Calculated properties

LaPdZnGe2 (#119) by DFT-r2SCAN → ε″ (interband, 0.5 eV) 3.3, ε″ (interband, 0.75 eV) 17, ε″ (interband, 1 eV) 44, ε″ (interband, 1.25 eV) 35, ε″ (interband, 1.5 eV) 23, ε″ (interband, 2 eV) 16